Crystal & System & Theory & Remark & ¹⁷O quadrupole coupling C_Q (eQV_zz/h) [MHz] \\
\hline
low-density amorphous structure of InGaZnO₄ at 5.53 grams per cubic centimetre & O atom (bonded to 1 In, 1 Ga and 2 Zn; to 1 In, 1 Ga and 1 Zn without the defect; 3.41 Å from the defect) at interstitial H (charge +1; as a hydroxyl; nearest metals Ga at 2.3 Å, Zn at 2.6 Å, Zn at 2.9 Å, Zn at 3.6 Å and Zn at 3.6 Å) & HSE06 on r2SCAN geometries & such values missed their lab check; a learned potential made the glass; includes a lasting rearrangement of the glass & -3.02 \\